GGA-PBEsol gives perovskite (BaTiO₃)_8 containing 4 substitutional Sn at Ti positions (one quasi-random structure, cell and atomic positions fully optimized) (remark: not checked against measurements) a total energy relative to the perovskite end members (0.5 BaTiO₃ + 0.5 BaSnO₃) of -4.1 meV per formula unit.